formula, symmetry, system, functional, result
TiNiSb2(20-21), P-3m1, spin-unpolarized, PBEsol, γ_surf 1.05 J m-2
Li7Mg6Pd6AgSn7, R3, "wavelength: 633, thickness: 10", r2SCAN+rVV10, "lowest principal plasma energy 5.33 eV; plasma frequency anisotropy ω_p,mid/ω_p,max along the principal axes 1; transparency bandwidth above the lowest plasmon energy 0.00 eV; reflectivity R(λ = 633 nm) 62 %; localised surface plasmon Q factor (−ε_1/ε_2) for 633 nm light 1.59; L* value 54"
Sc2SbSe, R-3m, -, r2SCAN, bulk modulus 76 GPa
CaGeTe2, R-3m, -, r2SCAN, clamped-ion dielectric permittivity ε(∞) 12.05
Li2Cu4TaVS8, P-42m, (001) surface, r2SCAN, γ_surf 0.29 J m-2
ScNb3O6, R32, -, r2SCAN, formation energy from the elements -2.93 eV per atom
CsTiWO4(AsO4), P3, -, r2SCAN, theoretical energy band gap 3.42 eV
ScGaAs2, Pna21, -, r2SCAN, net spin moment 0.00 μ_B/atom
Ca3Co4Ge4(211), I-43m, -, r2SCAN, γ_surf 1.28 J m-2
Tl3MnO3, P-1, -, r2SCAN+U, formation energy from the elements -1.14 eV per atom
hafnium oxide (HfO2), Pbcn, (111) facet, r2SCAN, γ_surf 1.46 J m-2
Fe3O5, C2/c, -, r2SCAN+U, formation energy from the elements -1.51 eV per atom